First-principles data

InGa2AlO6 [R-3, #148] / mBJ / hole mass (harmonic mean over directions) 2.101 m_e
Mn2CdHgS3Se [Pm, #6] / r²SCAN (remark: not the ground state) / hole mass (harmonic mean over directions) 0.286 m_e / largest spin moment on one atom 4.418 μB
Rb2NaLiSe2 [P-4m2, #115] / LDA / hole mass (harmonic mean over directions) 0.932 m_e
Au4S4I3Br [P1, #1] / r²SCAN+D3(BJ) / hole mass (harmonic mean over directions) 1.051 m_e / highest zone-centre vibration of the computed cell 409.0 cm⁻¹ / energy of mixing from AuSBr and AuSI in the P-1 structure 0.881 meV/atom
LiAlTe2O8 [C2/m, #12] / MS-PBEl (remark: doubtful) / hole mass (harmonic mean over directions) 3.340 m_e
CaSiAs2 [I-42d] / r²SCAN / hole mass (harmonic mean over directions) 0.317 m_e
In2As2STe5 [R3m, #160] / r²SCAN (remark: doubtful: the gap is so narrow that the bands may be inverted) / hole mass (harmonic mean over directions) 0.624 m_e
Ga4Al2As5Sb [P3m1, #156] / r²SCAN / hole mass (harmonic mean over directions) 0.234 m_e
CaTlInBr2Cl2 [Cm, #8] / r²SCAN / hole mass (harmonic mean over directions) 1.855 m_e / highest zone-centre vibration of the computed cell 235.2 cm⁻¹ / energy of mixing from CaTlInBr4 and CaTlInCl4 in the Cm structure 3.546 meV/atom
AgCuCo2O4 [P-6m2, #187] / PBEsol / hole mass (harmonic mean over directions) 3.722 m_e / shear modulus (Hill average) 62.65 GPa / Young's modulus (Hill average) 169.7 GPa / elastic constant C11 300.9 GPa / elastic constant C12 106.9 GPa
AgSbO2 [Pnma, #62] / r²SCAN / hole mass (harmonic mean over directions) 1.052 m_e / shear modulus (Hill average) 11.82 GPa / Young's modulus (Hill average) 29.39 GPa / Poisson's ratio (Hill average) 0.243 / longitudinal speed of sound in a polycrystal 2.326 km/s
LiLaYC3O9F [P3m1, #156] / LDA (remark: doubtful) / hole mass (harmonic mean over directions) 1.719 m_e
BeZn3Hg2S5Se [Cm, #8] / r²SCAN+rVV10 (remark: doubtful) / hole mass (harmonic mean over directions) 0.401 m_e
Y2H2SOSe2 [Pm, #6] / r²SCAN+D3(BJ) / hole mass (harmonic mean over directions) 0.832 m_e
GaAlBP3 [C2221, #20] / LDA / hole mass (harmonic mean over directions) 0.376 m_e
AlPS2Te2 [P1, #1] / LDA (remark: doubtful) / hole mass (harmonic mean over directions) 0.771 m_e